{"formula": "Al(111)/w-AlN(0001)/Al(111) capacitor in short circuit", "case": "8 cation planes thick, fcc Al strained to fit the film, abrupt single-domain model, polarized from bottom to top, with one N vacancy in the layer of cation plane 5 from the bottom, one per 58 Å², neutral cell", "xc": "PBEsol on r2SCAN+rVV10 geometries", "remark": "not checked against measurements; an electrode reconstructed", "vacancy formation energy (relative to N2 at 0 K, uncorrected) [eV]": 5.30}
{"formula": "prereactive complex in the gas-phase abstraction reaction of Hf(CH3O)4 with CH3 forming Hf(CH3O)3(HCHO) and CH4", "case": "2S+1 = 2", "xc": "ωB97M-V//ωB97X-D3(BJ)", "remark": "not checked against measurements", "enthalpy at 298 K relative to the separated reactants [kJ/mol]": -8.4}
{"formula": "reaction Al(CH3CH(CH2)CH3)(CH3O)* → Al(CH3CH(CH2)CH3)* + CH3O* on Al-terminated D023-ZrAl3(110)", "xc": "RPBE//rev-vdW-DF2", "activation barrier from the adsorbed reactant [eV]": 0.64}
{"formula": "Ta", "sg": "Im-3m", "case": "interstitial Br, most stable site, Br next to 6 Ta, Br taken from HBr with release of H2", "xc": "RPBE on rescaled r2SCAN geometries", "remark": "not checked against measurements", "solution energy (without zero-point energy) [eV]": 4.73, "solution energy (with zero-point energy from r2SCAN) [eV]": 4.75}
{"formula": "acid hydrolysis of the Sn–O bond in the SnO2 cluster model Sn(OH)3-OSn(OH)3 by aqueous H3O⁺", "case": "6 more waters included explicitly, 1 mol dm⁻³ etchant, proceeds by hydrolysis", "xc": "ωB97M-V/C-PCM//B3LYP-D4", "remark": "this method missed its lab check; includes the metal's uptake of water; the metal may hold too few waters; forms with a further bridge, which can be much lower, were left out", "Gibbs energy of the reactant complex relative to the separated reactants (25 °C) [kJ/mol]": -141.5, "Gibbs energy of the transition state relative to the separated reactants (Sn-O breaks and 2 H transfers, 25 °C) [kJ/mol]": -66.0, "Gibbs energy of the product complex relative to the separated reactants (25 °C) [kJ/mol]": -111.1}
{"formula": "trinickel silicide (Ni3Si)", "sg": "Pm-3m, #221", "case": "K diffusion by exchange with a vacancy, Ni-site substitutional–vacancy pair, vacancy also on the Ni site", "xc": "PBEsol on r2SCAN geometries", "remark": "not checked against measurements; the host rearranges differently round the pair and the lone vacancy; in the lowest pair an atom of Si has filled the Ni vacancy and left its own site empty", "solute-vacancy binding energy (positive if they attract) [eV]": 1.75}
{"formula": "CH3OH adsorbed on Ir(111) precovered with 1.9 (Cp) per nm²", "case": "1.61 nm² cell", "xc": "optB88-vdW//rev-vdW-DF2", "remark": "the same calculation in rev-vdW-DF2 missed its lab check on clean surfaces; the layer has a lower arrangement that the search missed; the clean surface's cell may differ in width; it binds differently on the clean surface", "change in adsorption energy from the clean surface (positive if weaker) [eV]": 0.10}
{"formula": "bare Co(0001)", "case": "band of the antisymmetric Co-O stretch of O bonded to three Co and Mo (one mode per cell) at the reacting site after the step MoOCl4 → MoOCl3* + Cl*, 0.8 nm² cell", "xc": "DFT-PBEsol", "remark": "the product may have lower forms", "mean length of the stretching bonds [Å]": 1.949}